DFT results

Formula & Space group & System & Method & Remark & Result \\
\hline
ZB GaAs & - & Hᵢ–S_As, q = +1, S = 1/2, approximately C_3v symmetry & PBEsol on HSE06 geometries & this charge is never the stable one & net unpaired spin on all arsenic atoms combined 0.24 electrons; net unpaired spin on all gallium atoms combined 0.27 electrons; net unpaired spin on all hydrogen atoms combined 0.22 electrons; net unpaired spin on all sulfur atoms combined 0.28 electrons \\
cubic C & #227 & Cᵢ–As_C, Q = 0, S = 1/2, point group ~Cs & r²SCAN on HSE06 geometries & its atoms moved far from the named sites & net unpaired spin on all arsenic atoms combined 0.00 electrons; net unpaired spin on all carbon atoms combined 0.99 electrons \\
wurtzite GaN & - & Ca_Ga–As_N, q = 0, S = 1/2, approximately C_3v symmetry & r²SCAN on HSE06 geometries & - & net unpaired spin on all arsenic atoms combined 0.56 electrons; net unpaired spin on all calcium atoms combined 0.09 electrons; net unpaired spin on all gallium atoms combined 0.03 electrons; net unpaired spin on all nitrogen atoms combined 0.32 electrons \\